Calculated properties

hexagonal Ni2Y2Te in P-6m2, No. 187, (11-20) surface, 8.0-Å-thick slab; MS1 (remark: doubtful: it includes the strain energy of another functional's geometry); surface energy 1.13 J/m²
tetragonal Ir8Nb2PbMg5 in P4/mmm, No. 123, large pair separation; LDA (remark: doubtful: it includes the strain energy of another functional's geometry); interaction energy of the pair (negative for attraction) 0.702 eV
monoclinic Mo3TiTe8 in Cm, No. 8, tellurium-site chlorine (Cl_Te) (site 1 of 4), substitution level 1/16; LDA; density of states within about 0.4 eV of the Fermi level 0.427 states/eV per atom
alpha-SnO in P4/nmm, No. 129, tin-site phosphorus (P_Sn), substitution level 1/16; r²SCAN+rVV10; density of states within about 0.4 eV of the Fermi level 0.081 states/eV per atom
cubic Y3MgN in Pm-3m, No. 221, neutral yttrium-site vacancy (V_Y), relative to the pure elements, supercell of 40 atoms; PET-OMat-S (machine-learned potential); formation energy 2.07 eV
tetragonal AlNi2V in P4/mmm, No. 123, nickel-site palladium (Pd_Ni), substitution level 1/16; r²SCAN+rVV10; density of states within about 0.4 eV of the Fermi level 0.849 states/eV per atom
trigonal Zn3CuSc3Si2 in P31m, No. 157, silicon-site tin (Sn_Si), substitution level 1/6; r²SCAN; lattice constant a 6.491 Å; lattice constant c 4.085 Å; mean distance from the doped site to its 9 nearest neighbours 2.811 Å; change in volume per atom 2.526 %
Cd2SeTe in P3m1, I substituting for Te, 1 in 9; LDA (remark: doubtful: it includes the strain energy of another functional's geometry); substitution energy 0.05 eV
triclinic Al7Ag4 in P1, No. 1, neutral nitrogen interstitial defect (N_i), 33 atoms/cell; TASK; density of states within about 0.4 eV of the Fermi level 0.266 states/eV per atom
2H-SnS2 in P-3m1, Ge substituting for Sn, 1 in 9; r²SCAN+rVV10; substitution energy 0.92 eV
CdHg3S4 in Pm-3m; WC; density of states within about 0.4 eV of the Fermi level 0.327 states/eV per atom
orthorhombic AlPt4La2Si3 in C222, No. 21; r²SCAN+rVV10; density of states within about 0.4 eV of the Fermi level 0.510 states/eV per atom
tetragonal NbTiK2O6 in P4mm, No. 99; PBEsol; density of states within about 0.4 eV of the Fermi level 0.467 states/eV per atom; spin polarisation near the Fermi level -12.20 %; largest spin moment on one atom 0.098 μB
triclinic Sn3Ag2SiAs6 in P1, No. 1; PBEsol; formation energy 0.02 eV per atom
orthorhombic In2AsSb in Pmc2_1, No. 26, (110) surface, 11.6-Å-thick slab; HSEsol (remark: doubtful: it includes the strain energy of another functional's geometry); surface energy 0.44 J/m²
AlB2-type YSi2, yttrium-site indium (In_Y), substitution level 1/8; AM05; density of states within about 0.4 eV of the Fermi level 0.509 states/eV per atom